Simulation summary

formula  space group  case  method  result
tetragonal HfV2InC  P4/mmm, no. 123  -  DFT-r2SCAN  lattice parameter along the a axis 4.066 Å; unit-cell parameter c 4.510 Å; crystal density 9.069 g/cm3; mean NN distance 2.246 Å; average distance from V to its 2 nearest neighbors 2.033 Å
tetragonal La6Sn3O2  I4/mmm, no. 139  -  DFT-PBEsol  elastic stiffness c33 117.8 GPa; elastic stiffness c44 27.34 GPa; ν (Hill average) 0.294; aggregate compressional wave velocity VP 3.982 km/s; transverse elastic wave velocity in the polycrystal 2.150 km/s; ΘD (elastic) 235.0 K
orthorhombic ordered Mg0.75Cd0.25O  Pmmm, no. 47  +0.75% [100] uniaxial strain  r2SCAN+D3(BJ)  low-frequency dielectric constant 15.6
monoclinic Li2YAlSeS3  Pm, no. 6  -  PET-OMat-S+D3(BJ) (machine-learned potential)  lowest ω_opt(Γ) (< 0 if imaginary) 81.58 cm⁻¹